{"compound": "thermal RhSi ALD (first pulse: Rh(CH2CHCH2)(CO)2, second pulse: SiH3CH3, substrate: Si-terminated RhSi(011), prototype: MnP, axes: b < a < c)", "system": "doses: 10 Pa for 2 s then 100 Pa for 10 s, with 5 s purges", "method": "a mean-field microkinetic model on optB88-vdW//rev-vdW-DF2 (worse than guessing on published processes)", "remark": "this model missed its lab check; growth from the precursor alone may be false; the model has no sink for the precursor's carbon, so any that stays limits growth; self-limited growth, with solid C favoured; the amount may depend on the film's assumed reach", "net Rh growth per cycle (300 °C) [atoms/nm²]": 12, "net Si growth per cycle (300 °C) [atoms/nm²]": 16}
{"compound": "CH adsorbed on Al/Sc-terminated Al3Sc(111) precovered with 14.6 N per nm²", "system": "1.16 nm² cell", "method": "optB88-vdW//rev-vdW-DF2", "remark": "the same calculation in rev-vdW-DF2 missed its lab check on clean surfaces; the surface itself rearranges; the layer rearranges into a lower form than its reference; the layer has a lower arrangement that the search missed; may include a further rebuilding of the surface", "formation energy (against CH4(g) and H2(g)) [eV]": 0.56, "change in adsorption energy from the clean surface (positive if weaker) [eV]": -0.64}
{"compound": "the gas-phase reaction InMe2(SiMe3) → InMe2 + SiMe3", "method": "a collision-limit estimate on ωB97M(2)//PBE0-D3(BJ)", "remark": "not checked against measurements", "log10 of an upper bound on the high-pressure rate constant in s⁻¹ (200 °C)": -10.5, "log10 of an upper bound on the high-pressure rate constant in s⁻¹ (300 °C)": -5.4, "log10 of an upper bound on the high-pressure rate constant in s⁻¹ (400 °C)": -1.9}
{"compound": "AlP", "space_group": "F-43m, No. 216", "system": "B_Al at the (111) intrinsic stacking fault, charge 0", "method": "r²SCAN (VASP)", "remark": "not checked against measurements; no larger than its uncertainty", "change in the fault energy per 1% of sites (of the Al sites, estimated for a dilute random solution) [mJ/m²]": 0.2}
{"compound": "amorphous HfO2 film surface with an areal OH density of 6.7/nm²", "system": "(1-ethyl-1,4-cyclohexadiene)(ethylbenzene)ruthenium adsorbed, 1.19 nm² cell", "method": "r²SCAN+rVV10", "remark": "crowded by its periodic images; one patch of a glass that a learned potential made", "shortest distance from the molecule's H to the surface's Hf [Å]": 2.99, "elongation of the molecule's most stretched Ru-C bond on adsorption [%]": 3, "net Bader charge of the adsorbed molecule [e]": 0.03}
{"compound": "reaction Ru(CH3C(O)CC(CH3)O)* → Ru* + CH3C(O)CC(CH3)O* on Ru/Si-terminated CsCl-type RuSi(110)", "method": "optB88-vdW//rev-vdW-DF2", "remark": "this method puts whole depositions too far uphill", "reaction energy (each species adsorbed separately) [eV]": 0.28}
{"compound": "amorphous In-Ga oxide (In:Ga = 3:1)", "system": "O atom (neighbours Ga at 1.88 Å (which has 4 O), Ga at 1.94 Å (5 O), In at 2.12 Å (5 O); 2.93 Å from the defect) at an O vacancy (charge 0; the missing O was bonded to 3 In and 1 Ga; nearest metals Ga at 1.6 Å, In at 1.9 Å, In at 2.4 Å, In at 2.5 Å and In at 3.7 Å)", "method": "DFT (r2SCAN)", "remark": "not checked against measurements; a learned potential made the glass; with the core hole its sign may differ", "initial-state O 1s binding-energy shift (relative to its element's mean in the defect-free film) [eV]": 0.19, "initial-state O 1s binding-energy shift (relative to the same atom without the defect) [eV]": 0.32}
{"compound": "fluorine-covered α-cristobalite SiO2(101) at 4.9 F atoms/nm²", "system": "etch step (*O)2SiF2 + HF(g) + NH3(g) → (*O)SiF3 + *OH + NH3(g) (HF breaking the Si-O back bond, with NH3 as the proton's relay; once the site has reacted with 1 HF), 1.63 nm² cell", "method": "HSE06-D3(BJ)//r²SCAN+rVV10", "calculated gap of the thin slab with its surface states (before the step) [eV]": 8.18, "highest occupied level of the slab (before the step, relative to vacuum) [eV]": -10.2, "lowest unoccupied level of the slab (before the step, relative to vacuum) [eV]": -2.02, "calculated gap of the thin slab with its surface states (after the step, with any gaseous product gone) [eV]": 7.94, "highest occupied level of the slab (after the step, with any gaseous product gone, relative to vacuum) [eV]": -9.91, "lowest unoccupied level of the slab (after the step, with any gaseous product gone, relative to vacuum) [eV]": -1.97}